## disilicon dinitride oxide (No. 36), titanium substitutional on silicon (TiSi), net spin 2 μB at charge -2 and 1 μB at charge -3, in a metastable form at charge -2
DD-r²SCAN results
remark: one charge is never the lowest (negative U); such barriers missed their lab check, and real ones can be far lower
classical capture barrier from the configuration-coordinate curves (electron capture at charge -2): 0.61 eV
Marcus capture barrier (electron capture at charge -2): 0.71 eV

## a-Ga-Zn-O (cation ratio Ga:Zn = 1:5), Zn atom (bonded to 3 O; to 4 O without the defect; 1.77 Å from the defect) at an O vacancy (charge 0; the missing O was bonded to 4 Zn; nearest metals Zn at 1.3 Å, Zn at 1.7 Å, Zn at 1.8 Å, Zn at 2.9 Å and Zn at 3.5 Å)
LAK on r²SCAN geometries results
remark: such values missed their lab check; a learned potential made the glass
quadrupole coupling C_Q of ⁶⁷Zn: -9.9 MHz

## a-In-Ga-O (cation ratio In:Ga = 2:1), Ga atom (bonded to 4 O; to 5 O without the defect; 2.33 Å from the defect) at an O vacancy (charge +2; the missing O was bonded to 2 In and 2 Ga; nearest metals Ga at 2.3 Å, Ga at 2.3 Å, In at 2.4 Å, In at 2.4 Å and In at 3.6 Å)
r2SCAN results
remark: not checked against measurements; a learned potential made the glass; without the cell's charged background, about 0.2 eV higher per unit of positive charge; with the core hole its sign may differ
initial-state Ga 1s binding-energy shift (relative to its element's mean in the defect-free film): 0.48 eV
initial-state Ga 1s binding-energy shift (relative to the same atom without the defect): 0.44 eV

## GaN(0001) carrying 0.75 F per outermost Ga atom, with 3.8 N/nm² each replaced by 3 F, 1.05 nm² cell
r²SCAN+rVV10 results
remark: a rebuilt layer, which a real surface needn't reach; the polar slab has an unscreened field
shift of the vacuum level from the unmodified surface (against the potential deep in the slab): 0.00 eV

## intermediate complex on the reactant side of the transition state for the gas-phase insertion ReCl$_5$ + SiH$_2$ → Re(SiH$_2$Cl)Cl$_4$, triplet
PBE0-D3(BJ)//ωB97X-D3(BJ) results
remark: not checked against measurements; strong spin-orbit coupling is left out
enthalpy at 298 K relative to the separated reactants: -133.3 kJ/mol

## amorphous ZrSiO4, one H2O molecule, at one cell's bottleneck, in a ring of 4 Zr, 3 Si and 7 O atoms, centred 1.6 Å from the nearest atom of the undisturbed glass, closest contact H to O 1.71 Å
r²SCAN+rVV10 results
remark: a learned potential made the glass; for the intact gas, which may also react with the glass
length of the hop over the barrier: 2.2 Å
largest net move of an atom of the glass in the hop over the barrier: 1.7 Å
barrier of that single hop from its shallower side (at coarser settings): 0.67 eV
barrier of that single hop from its deeper side (at coarser settings): 1.45 eV

## α-aluminum fluoride (No. 167), sulfur substitutional on fluorine (SF)
DD-RSH-CAM results
remark: this method missed its lab check
lowest stable charge: -1 e

## hydroxylated monoclinic ZrO2(-111), with 2.3 terminal OH, 2.3 bridging OH and 2.3 H2O per nm², reaction O-H* + AlMe2(OiPr) → O-AlMe(OiPr)* + CH4 (first ligand exchange), 1.33 nm² cell
ωB97M-V//r²SCAN+rVV10 results
remark: not checked against measurements
reaction energy (from the separated reactants to the separated products): -4.00 eV
reaction energy (from the separated reactants to the separated products, at the best site found): -4.12 eV
reaction energy (from the separated reactants to the adsorbed products, before desorption): -4.28 eV
desorption energy of the gaseous product: 0.27 eV

## In-Ga-Zn oxide (amorphous, 2:3:1 metal atomic ratio), Ga atom (bonded to 5 O at 1.86 to 1.95 Å), defect-free, quenched sample 8
r2SCAN results
remark: such values missed their lab check; a learned potential made the glass
quadrupole coupling C_Q of ⁷¹Ga: 17.0 MHz
field-gradient asymmetry η: 0.27

## reaction Ni(iPr-amd)2* + H* → Ni(iPr-amd)* + HiPr-amd* on Al-terminated NiAl(100), HiPr-amd: N,N'-diisopropylacetamidine, iPr-amd: N,N'-diisopropylacetamidinate
rev-vdW-DF2 results
remark: this method missed its lab check; an adsorbed state has a lower form, perhaps behind a barrier; the path may rise further; a lower minimum lies just before the saddle; only an estimate, as no saddle converged; the top lies below the separated reactants or products
activation barrier from the separately adsorbed reactants: -0.33 eV

## In-Ga-Zn oxide (amorphous, 1:3:2 metal atomic ratio), Zn atom (neighbours O at 1.91, 2.01, 2.07 and 2.08 Å; nearest metal Ga at 3.08 Å; 2.51 Å from the defect) at interstitial H (charge +1; as a hydroxyl; nearest metals Zn at 2.5 Å, Zn at 2.5 Å, In at 2.6 Å, In at 2.7 Å and In at 2.8 Å)
r2SCAN results
remark: not checked against measurements; a learned potential made the glass; without the cell's charged background, about 0.2 eV higher per unit of positive charge; with the core hole its sign may differ
initial-state Zn 1s binding-energy shift (relative to its element's mean in the defect-free film): 0.39 eV
initial-state Zn 1s binding-energy shift (relative to the same atom without the defect): 0.53 eV

## diamond-cubic germanium, substitutional rhodium (RhGe), in its lowest form at each charge
HSE06 results
transition level above the valence band top at a hydrostatic volume change of -1.5% (+1/0): 0.320 eV
transition level above the valence band top at a hydrostatic volume change of +1.5% (+1/0): 0.323 eV
transition level above the valence band top at -2% biaxial strain in the (001) plane in the most favourable orientation (+1/0): 0.103 eV
transition level above the valence band top at +2% biaxial strain in the (001) plane in the most favourable orientation (+1/0): 0.086 eV
transition level above the valence band top at -1% strain under uniaxial stress along [110] in the most favourable orientation (+1/0): 0.226 eV
transition level above the valence band top at +1% strain under uniaxial stress along [110] in the most favourable orientation (+1/0): 0.220 eV